| crystal | symmetry | system | theory | result |
|---|---|---|---|---|
| AgCu6 | Immm | (010) surface, 5.2 Å film | EAM (force field) | surface energy per unit area 1.28 J/m2 |
| Ti2PtNiCu2Al2 | P-4m2, No. 115 | - | HSE06 | N(E) within ~0.4 eV of E_F 0.328 states/eV per atom |